A (001) slab of Ni3In2Bi2 (C2/m) (5.1 Å film) was studied in r²SCAN, where its work function Φ equals 4.22 eV. A (010) slab of CoNiGeSi (P21/m) (4.9 Å film) was studied in RPBE, where its work function Φ equals 4.32 eV. Within PBEsol, the (10-10) surface of Sc2CO (R-3m) (5.6 Å film) is found to have a work function Φ of 3.74 eV. Within r²SCAN, a (110) slab of B2 TiRu (Pm-3m) (6.5 Å film) is found to have a work function Φ of 4.63 eV. Within PBE, the (100) surface of TaMoN (P4/nmm) (4.6 Å film) is found to have a work function Φ of 4.08 eV. Within PBEsol, a (010) slab of TiPtCuAl3 (Amm2) (7.4 Å film) is found to have a work function Φ of 4.19 eV. Within optB88-vdW, a (110) slab of TeSe (P4/mmm) (8.6 Å film) is found to have a work function Φ of 4.89 eV. The (0001) surface of C40 NbSi2 (P6422) (8.8 Å film) was studied in PBE, where its work function Φ equals 3.97 eV. Experimentally, NbSi2 (P6222) has a work function of 4.2 eV. Within PBEsol, a (110) slab of TiVSi4 (F222) (8.1 Å film) is found to have a work function Φ of 4.18 eV. A freestanding sheet of HfSeTe (P3m1) (2 layers) was studied in vdW-DF-cx (remark: doubtful), where its work function Φ equals 4.98 eV. A (100) slab of TiMoSi2 (Imm2) (4.6 Å film) was studied in PBEsol, where its work function Φ equals 3.97 eV. Within revPBE, a film, in (0001) orientation, of GaP (about 13 Å thick, with In for the outermost Ga) is found to have a work function Φ of 4.68 eV. A (11-20) slab of TaNbC (P3m1) (6.2 Å film) was studied in PBE, where its work function Φ equals 3.56 eV. Within PBE, a film, in (010) orientation, of PtZnGa8 (about 12 Å thick (on the ordered crystal's own axes), with Al for the outermost Ga) is found to have a work function Φ of 3.93 eV. A (001) slab of Fe2Pt3Ni (P2/m) (19.8 Å film) was studied in PBE, where its work function Φ equals 5.13 eV. Within r²SCAN, a (100) slab of WGeSi (I4mm) (4.9 Å film) is found to have a work function Φ of 4.89 eV. A freestanding sheet of V2Cl3Br3 was studied in WC (remark: doubtful), where its work function Φ equals 5.72 eV. A (010) slab of ReCoP (Pnma) (5.6 Å film) was studied in PBEsol, where its work function Φ equals 5.19 eV. A Ti substitutional on vanadium in a sheet of VSe2 (under +1.6% of biaxial strain in its plane, 1 in 12) was studied in PBEsol (remark: not the ground state), where its work function Φ equals 5.11 eV. A film, in (100) orientation, of IrO2 (about 11 Å thick) was studied in r2SCAN+SOC, where its work function Φ equals 6.18 eV. A Ge substitutional on Ga in a sheet of GaTe (1 in 18) was studied in PBEsol, where its work function Φ equals 4.10 eV. Within optB88-vdW, a (110) slab of MnFePdNi (P4mm) (7.6 Å film) is found to have a work function Φ of 4.39 eV. A (100) slab of GaBi (P4/nmm) (11.7 Å film) was studied in PBE, where its work function Φ equals 4.16 eV. A (110) slab of body-centered cubic Au (7.0 Å film) was studied in AM05, where its work function Φ equals 5.26 eV. When Au (fcc, Fm-3m) is measured, the work function is 5.2 eV (single crystal, (110) face). Within PBE, a (10-10) slab of anti-CdI2-type Ti2O (10.3 Å film) is found to have a work function Φ of 3.60 eV. Within PBE, a (110) slab of fluorite-type CoSi2 (7.5 Å film) is found to have a work function Φ of 4.91 eV. In the lab, CoSi2 (Fm-3m) shows a work function of 4.4 eV (approximate mid-value of reported values). A (110) slab of Heusler MnNi2Sb (4.2 Å film) was studied in r²SCAN, where its work function Φ equals 4.32 eV. Within PBE, a (11-20) slab of Si3CGe2 (P3m1) (7.3 Å film) is found to have a work function Φ of 4.54 eV. A freestanding sheet of PtSeTe (P3m1) (3 layers) was studied in optB88-vdW (remark: doubtful), where its work function Φ equals 5.40 eV. Within LDA, a (0001) slab of trigonal Te (15.9 Å film) is found to have a work function Φ of 4.65 eV. Experimentally, Te (A8, P3121) has a work function of 4.73 eV (thermionic). A (100) slab of TiMoN (I-4m2) (6.4 Å film) was studied in PBE, where its work function Φ equals 3.85 eV. Within PBEsol, a (110) slab of fluorite-type PtIn2 (6.8 Å film) is found to have a work function Φ of 4.45 eV.